Simulation summary

TaAl2F8 (space group C2/m, No. 12); rVV10; formation energy per atom: -2.81 eV atom⁻¹
BAl4Sb5 (space group I-4); r2SCAN; density: 4.495 g/cm^3; average nearest-neighbor distance: 2.486 Å; unit-cell edge length a: 9.456 Å; unit-cell parameter c: 6.011 Å; mean distance d_avg of the 4 nearest atoms from the B site: 2.321 Å